DFT results

* hexagonal BZO (BaZrO₃) [P6₃/mmc, no. 194]: DD-r2SCANH with spin-orbit coupling excess of the least direct gap over the band gap by DD-r2SCANH 0.00 eV
* orthorhombic germanium(II) sulfide: DD-r2SCANH with spin-orbit coupling excess of the least direct gap over the band gap by DD-r2SCANH 0.00 eV